1. extra O atom at an interstitial site near the amorphous Al2O3/amorphous InGaZn4O7 interface, d = 4.4 Å from interface 1 into a-Al2O3, bonding: 3 Al (q = +2), 4 Al (q = -2): r2SCAN meta-GGA (remark: one site in one model; shallow levels aren't counted; the defect moves or rebonds away from this site) stable charge with the Fermi level at the VBM of amorphous InGaZn4O7 0.00 e, stable charge with the Fermi level at the CBM of amorphous InGaZn4O7 -2 e
2. defect complex of N_O and H near the interface of amorphous HfO2 on amorphous InGaZn4O7, at a depth of 6.7 Å in amorphous InGaZn4O7 from interface 1: HISS (remark: one site in one model; shallow levels aren't counted; the passivant doesn't stay bonded at the defect; includes a wider rearrangement of the stack; a more oxidized form may be more stable; its depth differs with its charge) stable charge with the Fermi level at the VBM of amorphous InGaZn4O7 6 e